{"compound": "TaPt", "space_group": "Pmma", "system": "+1% uniaxial strain along [001]", "method": "HSE", "density of electronic states g(E) within roughly 0.2 eV on either side of the Fermi level [states/eV per atom]": 0.628, "average vF [10⁵ m/s]": 4.702, "E_strained − E_unstrained [meV per atom]": 1.828, "longitudinal stress in uniaxial tension (+) or compression (−) [GPa]": 3.623}
{"compound": "HfWIn4", "space_group": "F-43m", "method": "HSE", "density of electronic states g(E) within roughly 0.2 eV on either side of the Fermi level [states/eV per atom]": 0.716}
{"compound": "BaPbO3", "space_group": "R3m", "method": "LDA (VWN)", "density of electronic states g(E) within roughly 0.2 eV on either side of the Fermi level [states/eV per atom]": 0.388}
{"compound": "ordered ZnS0.25Se0.5Te0.25", "space_group": "P4/mmm", "method": "r²SCAN", "density of electronic states g(E) within roughly 0.2 eV on either side of the Fermi level [states/eV per atom]": 0.182}
{"compound": "GaBiSe4", "space_group": "Cmmm", "method": "r²SCAN", "density of electronic states g(E) within roughly 0.2 eV on either side of the Fermi level [states/eV per atom]": 0.807}
{"compound": "CuRh3", "space_group": "I4/mmm", "method": "HISS", "density of electronic states g(E) within roughly 0.2 eV on either side of the Fermi level [states/eV per atom]": 0.565, "average vF [10⁵ m/s]": 5.860, "isotropic shear modulus μ (Hill approximation) [GPa]": 118.6, "E_Hill [GPa]": 307.9, "elastic stiffness constant C11 [GPa]": 362.0, "elastic stiffness constant C12 [GPa]": 214.1}
{"compound": "InBPAs", "space_group": "P3m1", "method": "LDA (VWN)", "density of electronic states g(E) within roughly 0.2 eV on either side of the Fermi level [states/eV per atom]": 0.073}
{"compound": "MoPt3Zn2", "space_group": "P4/mmm", "method": "r2SCAN+D3(BJ)-ATM", "density of electronic states g(E) within roughly 0.2 eV on either side of the Fermi level [states/eV per atom]": 0.433}